Simulation summary

Compound & Case & Method & Remark & IR intensity per cell with the field normal to the surface [km/mol] \\
\hline
SiO$_{2}$(101) (α-cristobalite, 4.9 single silanols/nm²) & band of the B-O stretch of OH bonded to B and Hf (mixed with the Si-O stretch of O bonded to B and Si; one mode per cell) at the reacting site after the step B-O-H* + HfCl4 → B-O-HfCl3* + HCl (earlier: BCl3 binds at O-H and loses Cl as HCl, then H2O replaces the grafted group's Cl with OH, releasing HCl (twice)), 1.6 nm² cell & rev-vdW-DF2 & not checked against measurements; the product may have lower forms & 4.4 \\